First-principles data

Crystal & Space group & System & Functional & Remark & E_vac − EF [eV] \\
\hline
Fe3Co2Ni & P3m1 & (11-20) surface, 3.7 Å film & PBEsol & not the ground state & 4.33 \\
Ca3Ga2Ge2(010) surface & No. 71 & 11.1 Å thick & LDA & - & 3.51 \\
Ti2VSi2Ge(010) surface & No. 65 & 4.3 Å thick & HSE06 & - & 3.70 \\
TiNi4P2(001) surface & No. 136 & 7.0 Å thick & r2SCAN+rVV10 & - & 4.81 \\
Ti5Ru6As & - & (001)-cut slab, approximately 13 Å thick, indexed in the unit cell of the ordered structure & HSE06 & - & 4.68 \\
AuAsTe & C2/m & (100) surface, 22.9 Å film & r2SCAN & - & 4.46 \\
Zr4Zn3Al(110) surface & No. 123 & 8.6 Å thick & optPBE-vdW & - & 3.96 \\
ordered Hf0.5Zr0.5Zn2 & - & (100)-cut slab, ~8 Å thick ({11-20} of the parent hexagonal lattice), outermost Zn replaced by Cd & PBEsol & - & 4.70 \\
YRhIn(10-10) surface & No. 189 & 19.2 Å thick & LDA & - & 3.06 \\
Ba2LaRh(100) surface & No. 129 & 6.1 Å thick & r2SCAN+rVV10 & - & 2.51 \\
Ir3CuZn4(100) surface & No. 139 & 4.2 Å thick & HSE06 & - & 4.63 \\
SrCuGa2Al(100) surface & No. 119 & 10.5 Å thick & r2SCAN & - & 3.75 \\
Ag5Se2S(100) surface & No. 44 & 4.4 Å thick & HSE06 & doubtful: the cells may differ in a second way, such as a distortion that only some of them made, so their differences needn't come from the stated change & 5.62 \\
Ba2MgAu6Si(11-20) surface & No. 166 & 10.1 Å thick & r2SCAN & - & 3.89 \\
FeB-type TiSi(110) surface & No. 62 & 9.5 Å thick & HSE06 & - & 4.00 \\
Ba2CaTaO6 & C2/m & (010) surface, 5.9 Å film & HSE06 & - & 5.80 \\
TaFeB & P-62m & (10-10) surface, 15.3 Å film & r2SCAN & doubtful & 3.75 \\
TiTaWAl & - & (110) film, about 12 Å thick, with Cu for the outermost Al & PBEsol & - & 4.64 \\
IrRh2Ni2Al5 & P4/mmm & (110) surface, 8.3 Å film & PBEsol & - & 4.85 \\
WAlO4(010) surface & No. 65 & 6.6 Å thick & r2SCAN+rVV10 & - & 5.31 \\
MgLaPd2Ge2(10-10) surface & No. 164 & 15.0 Å thick & optB86b-vdW & - & 4.53 \\
ordered Hf1.5Ti0.5Pd(110) surface & No. 99 & 9.1 Å thick & HSEsol & - & 3.89 \\
Pd8CuIn2 & - & (100)-cut slab, thickness ≈ 13 Å, indices referred to the ordered cell, Sn substituted for the outermost In & HSE03 & doubtful: this k-mesh is coarse for a metal & 4.41 \\
LaYAgZn(110) surface & No. 99 & 5.1 Å thick & PBEsol & - & 3.01 \\
Ta4Ru(110) surface & No. 87 & 10.2 Å thick & PBEsol & - & 4.10 \\
Sc6IrCo5 & Cmmm & (010) surface, 13.1 Å film & BEEF-vdW & - & 4.08 \\
Ca2BiS(11-20) surface & No. 166 & 4.0 Å thick & r2SCAN & - & 3.04 \\
SnAs & - & (10-10) film, about 10 Å thick, with Au for the outermost As & TASK & - & 3.93 \\
WTi3C4(100) surface & No. 139 & 10.7 Å thick & HSE12s & - & 3.79 \\
ordered Sn0.4Si0.2Ge0.4(010) surface & No. 12 & 7.6 Å thick & r2SCAN & - & 4.43 \\
RuRh & - & (10-11) film, about 9 Å thick ({20-21} on the underlying hexagonal axes) & r2SCAN & - & 4.66 \\
Sc4Pt2CuZn & - & (11-20)-cut slab, ≈9-Å-thick layer, film plane {110} in the underlying cubic frame, outermost Cu exchanged for Au & HSE12s & - & 3.75 \\